formula	space group	case	method	remark	result
ordered Hf1.5Zr0.5CN	R3m	neutral vacancy on the carbon sublattice (next to 6 Hf), periodic cell with 32 atoms	r2SCAN	-	density of states within about 0.4 eV of the Fermi level 0.239 states/eV per atom
VAlFe2	F222	-	PBEsol	doubtful	density of states within about 0.4 eV of the Fermi level 0.947 states/eV per atom; spin polarisation near the Fermi level -32.48 %; largest spin moment on one atom 1.308 μB; energy of mixing from VAl3 and VFe3 in the I4/mmm structure -79.55 meV/atom
Ta2Nb5	C2/m	niobium-site tin (next to 9 Nb and 5 Ta), 1 out of 20	HSE06	-	density of states within about 0.4 eV of the Fermi level 0.945 states/eV per atom
Sc2TiGa9	P4/mmm	neutral antisite titanium on the gallium sublattice (site 3 of 4), periodic cell with 24 atoms	HISS	-	density of states within about 0.4 eV of the Fermi level 0.321 states/eV per atom
CaZrIr4Si4	P4/mmm	iridium-site ruthenium, 1 out of 12	BEEF-vdW	-	density of states within about 0.4 eV of the Fermi level 0.331 states/eV per atom
Nb2Mo3N5	P-6m2	neutral vacancy on the molybdenum sublattice (site 2 of 2), periodic cell with 40 atoms	r²SCAN+SOC	-	density of states within about 0.4 eV of the Fermi level 0.392 states/eV per atom
Mo2Ru3Co3	P-6m2	Nb substituting for Mo (site 2 of 2), 1 in 6	PBEsol	-	density of states within about 0.4 eV of the Fermi level 1.007 states/eV per atom
Ta3Sn	Pm-3n	Mn substituting for Sn, 1 in 8	PBEsol	-	density of states within about 0.4 eV of the Fermi level 0.951 states/eV per atom
Be12Pd	I4/mmm	neutral interstitial hydrogen atom, periodic cell with 52 atoms	r2SCAN	-	density of states within about 0.4 eV of the Fermi level 0.144 states/eV per atom
HfTiInN	P-3m1	neutral vacancy on the nitrogen sublattice (next to 6 Ti), periodic cell with 32 atoms	r²SCAN+SOC	-	density of states within about 0.4 eV of the Fermi level 0.501 states/eV per atom
Ag6SnSb	P4/mmm	-	revTPSS	doubtful	density of states within about 0.4 eV of the Fermi level 0.282 states/eV per atom
TiPd2	I4/mmm	-	r²SCAN+D3(BJ)	-	density of states within about 0.4 eV of the Fermi level 0.585 states/eV per atom
ordered ZrW0.5Mo0.5S4	Pm	zirconium-site tantalum (site 2 of 2), 1 out of 8	r²SCAN+D3(BJ)	-	density of states within about 0.4 eV of the Fermi level 0.509 states/eV per atom
Zr2AgAl	P4/mmm	-	vdW-DF3-opt1	-	density of states within about 0.4 eV of the Fermi level 0.782 states/eV per atom
Co2ZrSi2	I4/mmm	Ge substituting for Co, 1 in 10	HSE06	-	density of states within about 0.4 eV of the Fermi level 0.341 states/eV per atom
Au3Cu	Pm-3m	Lu substituting for Au, 1 in 24	r2SCAN	-	density of states within about 0.4 eV of the Fermi level 0.304 states/eV per atom
Ta8Zn	I4/mmm	-	r2SCAN	-	density of states within about 0.4 eV of the Fermi level 0.893 states/eV per atom
Ba5Ge2Bi	Fmmm	germanium-site aluminum, 1 out of 8	r2SCAN	-	density of states within about 0.4 eV of the Fermi level 0.510 states/eV per atom
Zr4TiNbN6	P3m1	neutral antisite zirconium on the niobium sublattice, periodic cell with 48 atoms	HSE06	-	density of states within about 0.4 eV of the Fermi level 0.294 states/eV per atom
Sr2Ta5O9	P4/mmm	neutral Ta vacancy (6-fold site), 32-atom cell	r2SCAN	-	density of states within about 0.4 eV of the Fermi level 0.124 states/eV per atom
TiSi3TaC5	P3m1	-	WC	-	density of states within about 0.4 eV of the Fermi level 0.201 states/eV per atom
Mo2RhCo	P4/mmm	molybdenum-site tungsten, 1 out of 16	r2SCAN	-	density of states within about 0.4 eV of the Fermi level 0.641 states/eV per atom
WC-type ZrTe	-	zirconium-site sodium, 1 out of 18	r²SCAN+SOC	-	density of states within about 0.4 eV of the Fermi level 0.389 states/eV per atom
Zr3IrCoNiAl3	P3	neutral Ir-on-Zr antisite, 27-atom cell	HSE06	-	density of states within about 0.4 eV of the Fermi level 0.416 states/eV per atom
Hf8CN5	P1	-	HSEsol	-	density of states within about 0.4 eV of the Fermi level 0.387 states/eV per atom
Heusler TiCo2Al	Fm-3m	Ru substituting for Ti, 1 in 8	r2SCAN	-	density of states within about 0.4 eV of the Fermi level 0.305 states/eV per atom; spin polarisation near the Fermi level 82.61 %; net spin moment of the cell 12 μB; largest spin moment on one atom 1.423 μB
MgRh2Al	P4/mmm	neutral Mg-on-Al antisite, 32-atom cell	r2SCAN	-	density of states within about 0.4 eV of the Fermi level 0.321 states/eV per atom
YNi3Zn2	Cmmm	neutral interstitial oxygen atom, periodic cell with 36 atoms	HSEsol	-	density of states within about 0.4 eV of the Fermi level 0.415 states/eV per atom
Sr2PtAuN	P4/mmm	neutral vacancy on the gold sublattice, periodic cell with 30 atoms	r2SCAN	-	density of states within about 0.4 eV of the Fermi level 0.431 states/eV per atom
Ti2TaW3N6	Pmm2	neutral antisite tantalum on the tungsten sublattice (site 2 of 2), periodic cell with 24 atoms	r2SCAN	-	density of states within about 0.4 eV of the Fermi level 0.118 states/eV per atom
CaRhAl11	P-1	neutral C interstitial, 26-atom cell	HSE06	-	density of states within about 0.4 eV of the Fermi level 0.299 states/eV per atom
HfTiVTa2C5	Pm	-	r²SCAN+SOC	-	density of states within about 0.4 eV of the Fermi level 0.312 states/eV per atom